Computed values

When the reaction SiMe3(NMe2) → SiMe3* + NMe2* (dissociative adsorption) on adsorbate-free anatase TiO2(101) (in-plane supercell area 1.16 nm²) is calculated with RPBE//r²SCAN+rVV10 (remark: not checked against measurements), the pre-reaction adsorption energy, negative when bound is 0.48 eV and the energy change on going from the separated reactants to the product is 0.71 eV.
We ran rev-vdW-DF2//r²SCAN+rVV10 on the reaction Mo(CO)6 → Mo(CO)5* + CO (neutral ligand's displacement) on hydroxylated m-HfO2(-111) with 2.3 terminal and 2.3 bridging OH groups per nm² (in-plane supercell area 1.31 nm²) (remark: not checked against measurements; a more strongly bound state lies off this path) and found that its pre-reaction adsorption energy, negative when bound is -0.64 eV.
When the reaction Si2H6(g) → Si2H5* + H* (dissociative adsorption) at the two atoms of one dimer (bare Ge and bare Ge) on clean Ge(001)-2×1, strained by +1.5% in its plane (2.64 nm² cell) is calculated with r²SCAN+rVV10 (remark: not checked against measurements), the pre-reaction adsorption energy, negative when bound is -0.55 eV and the energy change on going from the separated reactants to the product is -1.80 eV.
When the etch step (*O)2SiF2 + HCl(g) → (*O)SiClF2 + *OH (HCl breaking the Si-O back bond; once the site has reacted with 1 HF) on α-cristobalite SiO2(101) with a surface fluorine density of 4.9 nm⁻² (A_cell = 1.63 nm²) is calculated with HSE06-D3(BJ)//r²SCAN+rVV10 with a CCSD(T) cluster correction (remark: not checked against measurements), the initial-state adsorption energy Ead (negative for binding) is -0.18 eV and the E_rxn (product minus isolated reactants) is 0.49 eV.
We ran HSE06-D3(BJ)//r²SCAN+rVV10 on the reaction Ge2H6(g) → GeH3* + GeH3* (dissociative adsorption) at two neighbouring rebonded atoms at a step's foot (bare Si and bare Si) on otherwise H-passivated Si(001)-2×1 surface with rebonded SB steps (in-plane supercell area 4.73 nm²) (remark: not checked against measurements) and found that its pre-reaction adsorption energy, negative when bound is -0.63 eV and its reaction energy relative to the separated reactants, product at the best site found is -2.97 eV.
We ran rev-vdW-DF2//r²SCAN+rVV10 on the etch step (*N)SiF3 + HCl(g) → *NH + SiClF3(g) (HCl breaking the last Si-N back bond; once the site has reacted with 2 HF) on a-Si3N4 (4.3 F nm⁻², 4.3 NH nm⁻²) (scission of the 1.68 Å bond at the Si with starting bonds Si-F 1.57, 1.57, 1.58 Å and Si-N 1.68 Å, in-plane cell area 1.16 nm²) (remark: not checked against measurements; one patch of a glass that a learned potential made; one site of one small amorphous model; the reference surface relaxed to a lower form; the surface is metastable, as it has a lower form) and found that its initial-state adsorption energy Ead (negative for binding) is -0.32 eV.
We ran rev-vdW-DF2//r²SCAN+rVV10 on the reaction Ge2H6(g) → GeH3* + GeH3* (dissociative adsorption; the two halves go to facing atoms of two dimer rows) at whichever two nearby dimer atoms give the lowest path (bare Ge and bare Ge) on clean Si(001)-2×1, with its top two layers of Ge (2.36 nm² cell) (remark: not checked against measurements) and found that its pre-reaction adsorption energy, negative when bound is -0.52 eV, its energy change on going from the separated reactants to the product is -1.12 eV and its reaction energy relative to the separated reactants, product at the best site found is -1.61 eV.
When the etch step PF3(g) → F (on 1 Al) + PF2 (on 1 Al and 1 O) (PF3 breaking its P-F bond) on bare α-Al2O3(0001) (1.37 nm² cell) is calculated with RPBE//r²SCAN+rVV10 (remark: not checked against measurements), the initial-state adsorption energy Ead (negative for binding) is -0.09 eV and the E_rxn (product minus isolated reactants) is -1.26 eV.
We ran HSE06-D3(BJ)//r²SCAN+rVV10 on the reaction AsH3(g) + CH3* → AsH2* + CH4(g) (exchange with a surface group; the molecule's H atom bonds to the surface group's C atom, and the rest of the molecule stays on the surface) at a surface In atom on otherwise clean mixed-dimer InP(001)-(2×4) surface (adjacent P-H group, surface supercell of 2.77 nm²) (remark: not checked against measurements) and found that its pre-reaction adsorption energy, negative when bound is -0.42 eV, its E_rxn (separated products vs. separated reactants) is -1.26 eV, its reaction energy excluding product desorption (separated reactants to adsorbed products) is -1.39 eV and its ΔE_des of the gaseous product is 0.13 eV.